Within rev-vdW-DF2, V3Ti2Se7Te3 (space group P3m1) is found to have a net magnetic moment μ of 0.17 μB per atom.
AcCuTeO6 (space group No. 149) was studied in HSE06, where its net magnetic moment μ equals 0.22 μB per atom.